Computed values

[r2SCAN+rVV10] Mg,Mo co-doped antipolar orthorhombic Pbca ZrO2 with 3.12% Mg and 3.12% Mo on the cation sites, relaxed lattice parameters and positions (zero stress), one Zr30MgMoO64 SQS, no configurational averaging: volume per cation site = 33.46 Å³
[r2SCAN+rVV10] Ca/Hf co-substituted wurtzite AlN with cation-site fractions of 16.7% Ca and 16.7% Hf, (0001)-oriented film at -1% epitaxial strain, biaxial, one Al32Ca8Hf8N48 special quasirandom structure, uniform switching through the hexagonal layered (h-BN-type) phase: volume per cation site (at the transition state) = 21.80 Å³, c/a ratio (at the transition state) = 1.447, calculated band gap (at the transition state) = 1.34 eV
[r2SCAN+rVV10] non-polar orthorhombic (Pbcn) HfO2 with La on 12.5% of the cation sites and compensating vacancies on 3.12% of the O sites, with the dopants clustered on neighbouring sites, stress-free, Hf28La4O62 cell: volume per cation site = 36.98 Å³
[r2SCAN+rVV10] Be/Si co-substituted wurtzite GaN with cation-site fractions of 4.17% Be and 4.17% Si, zero stress, one Ga44Be2Si2N48 SQS supercell, best unconstrained minimum-energy path found for switching 48 f.u.: volume per cation site (at the transition state) = 22.65 Å³, c/a ratio (at the transition state) = 1.650, calculated band gap (at the transition state) = 2.38 eV
[r2SCAN+rVV10] Mg/Si co-substituted wurtzite AlN with cation-site fractions of 8.33% Mg and 8.33% Si, (0001) layer, -1% biaxial strain, one quasi-random Al40Mg4Si4N48 structure, lowest polarization-inversion path found with no constraint on the path, 48 formula units: volume per cation site (at the transition state) = 20.91 Å³, c/a ratio (at the transition state) = 1.656, calculated band gap (at the transition state) = 3.93 eV
[r2SCAN+rVV10] wurtzite Zn0.67Mg0.33O with Se on 8.33% of the anion sites, stress-free, one quasi-random Zn32Mg16O44Se4 cell, uniform polarization reversal through the layered hexagonal structure: volume per cation site (at the transition state) = 23.97 Å³, c/a ratio (at the transition state) = 1.279, calculated band gap (at the transition state) = 1.71 eV
[r2SCAN+rVV10] non-polar Pbcn phase of HfO2 with 12.5% of the cations replaced by Cr and 3.12% of the O sites vacant for charge compensation, relaxed lattice parameters and positions (zero stress), one Hf28Cr4O62 SQS, no configurational averaging: volume per cation site = 35.63 Å³, net spin moment of the cell (from a start with parallel spins) = 12 μB
[r2SCAN+rVV10] polar orthorhombic (Pca21) HfO2 with Gd on 6.25% of the cation sites and compensating vacancies on 1.56% of the O sites, (111) film at +3% biaxial strain, one quasi-random Hf30Gd2O63 cell, uniform polarization reversal through the tetragonal structure (remark: the tetragonal structure is no minimum here, so the path may pass by others; 4f levels left out): volume per cation site (at the transition state) = 34.41 Å³, calculated band gap (at the transition state) = 3.93 eV
[r2SCAN+rVV10] rock salt-type ZnS:Ca (25% of cations), relaxed lattice parameters and positions (zero stress), one Zn36Ca12S48 SQS, no configurational averaging: volume per cation site = 37.32 Å³
[r2SCAN+rVV10] Pca2₁ ZrO2 with Si on 3.12% and Ti on 3.12% of the cation sites, cell relaxed to zero stress, single Zr30SiTiO64 SQS, all units switched together via the tetragonal structure (remark: the polar phase is strongly distorted): volume per cation site (at the transition state) = 33.91 Å³, calculated band gap (at the transition state) = 3.61 eV
[r2SCAN+rVV10] layered hexagonal (held flat) GaN with Mg on 8.33% of the cation sites and Sn on 8.33% of the cation sites, stress-free, one quasi-random Ga40Mg4Sn4N48 cell: volume per cation site = 22.80 Å³, c/a ratio = 1.397
[r2SCAN+rVV10] ZB BeO containing 41.7% magnesium (cation basis), relaxed lattice parameters and positions (zero stress), one Be28Mg20O48 SQS, no configurational averaging: volume per cation site = 17.36 Å³
[r2SCAN+rVV10] Pca2₁ HfO2 with Mg on 3.12% and Nb on 6.25% of the cation sites, cell relaxed to zero stress, single Hf29Nb2MgO64 SQS, all units switched together via the tetragonal structure: volume per cation site (at the transition state) = 33.13 Å³, calculated band gap (at the transition state) = 3.78 eV
[r2SCAN+rVV10] tetragonal (P42/nmc) Hf0.5Zr0.5O2 with Al on 9.38% of the cation sites and V on 9.38% of the cation sites, stress-free, one quasi-random Hf13Zr13Al3V3O64 cell (remark: the tetragonal cell is distorted, and is tetragonal only on average): volume per cation site = 33.11 Å³
[r2SCAN+rVV10] ZnO in the flat-layer P6_3/mmc-type hexagonal structure (planarity imposed), cation sites 4.17% occupied by Zr and 4.17% vacant for charge neutrality, relaxed lattice parameters and positions (zero stress), one Zn44Zr2O48 SQS, no configurational averaging: volume per cation site = 22.63 Å³, c/a ratio = 1.301
[r2SCAN+rVV10] hafnium-doped wurtzite Al0.75Sc0.25N (6.25% of the cation sites) with 2.08% compensating cation vacancies, (0001)-oriented film at 0% epitaxial strain, biaxial, one Al32Sc12Hf3N48 special quasirandom structure, uniform switching through the hexagonal layered (h-BN-type) phase: volume per cation site (at the transition state) = 20.85 Å³, c/a ratio (at the transition state) = 1.373, calculated band gap (at the transition state) = 1.97 eV